Computed values

Q: What does GGA-PBE give for a neutral indium-site vacancy (V_In) in ordered In0.25Al0.75N in P3m1 (cell size N_atoms = 32) (remark: doubtful: the moment doesn't fit the electron count, so bands are partly filled on this k-mesh)?
A: The net spin magnetization integrated over the cell is 2.273 Bohr magnetons and the highest spin magnetic moment among all atomic sites is 0.399 Bohr magnetons.

Task: estimate the GGA-PBEsol result for a neutral nitrogen-site vacancy (V_N) (next to 3 Si) in ordered Ge0.5Si2.5N4 in I-4 (cell size N_atoms = 28) (remark: doubtful).
Answer: net spin magnetization integrated over the cell 1 Bohr magnetons

Task: estimate the PBEsol+U+D3 result for a copper dopant on a zinc site (Cu_Zn) (site 3 of 3) in ordered Mg0.5Zn0.5O in Cm (11.1% Cu doping).
Answer: net spin magnetization integrated over the cell 1 Bohr magnetons and highest spin magnetic moment among all atomic sites 0.721 Bohr magnetons

Task: estimate the GGA-PBEsol result for a neutral tungsten-site vacancy (V_W) in α-tungstic oxide in P4/nmm (cell size N_atoms = 32) (remark: doubtful: the cell isn't fully relaxed).
Answer: net spin magnetization integrated over the cell 4.171 Bohr magnetons and highest spin magnetic moment among all atomic sites 1.976 Bohr magnetons

Task: estimate the PBE+D3(BJ) result for a bismuth dopant on a lead site (Bi_Pb) (site 1 of 3) in C5GePb3Si3 in P3m1 (site fraction 1/9) (remark: doubtful).
Answer: net spin magnetization integrated over the cell 0.001 Bohr magnetons and highest spin magnetic moment among all atomic sites 0.000 Bohr magnetons

Q: What does rVV10 give for a carbon dopant on a nitrogen site (C_N) (site 4 of 8) in GeN4Si2 in Pm (site fraction 1/16)?
A: The net spin magnetization integrated over the cell is 1 Bohr magnetons and the highest spin magnetic moment among all atomic sites is 0.357 Bohr magnetons.

Q: What does PBEsol+D3(BJ) give for neutral antisite antimony on the selenium sublattice (Sb_Se) (next to 1 Bi and 5 Sb) in a sheet of BiSb3Se2Te4 (cell size N_atoms = 20) (remark: doubtful)?
A: The net spin magnetization integrated over the cell is 0.006 Bohr magnetons and the highest spin magnetic moment among all atomic sites is 0.001 Bohr magnetons.

Task: estimate the PBE0 result for a tungsten dopant on a zirconium site (W_Zr) in zirconium pentatelluride in Cmcm (site fraction 1/6).
Answer: net spin magnetization integrated over the cell 3.999 Bohr magnetons and highest spin magnetic moment among all atomic sites 1.004 Bohr magnetons